{"formula": "a-SiO2 terminated by OH at an areal density of 4.1 nm⁻²", "case": "band of the wag of CH2 bonded to two C (one mode per cell) at the reacting site after the step O-H* + Si(nPr)Cl3 → O-Si(nPr)Cl2* + HCl, 1.5 nm² surface cell", "xc": "r2SCAN+rVV10", "remark": "one small patch, and a learned potential made the glass; the product may have lower forms", "assigned motion's contribution to the vibrational band [%]": 64}